Simulation summary

Fe migration by the interstitial mechanism in SiGe (ordered zinc-blende, charge +1, unpaired electrons: 3) was studied in RPA+ on HSE06's orbitals (remark: The search reached its limit of time before it had tried every likely hop, so a lower path is likelier than usual), where its migration energy E_m for 3D transport equals 0.59 eV.
Aluminum replacing tin in Ti3Sn7O20 (Cmmm, no. 65) (Wyckoff site 2c, atomic coordinates 0.5, 0, 0.5) was studied in r2SCAN with HSE06 band edges (remark: further charges may be stable), where its emission FWHM at room temperature for electron capture in charge state 0 equals 0.68 eV.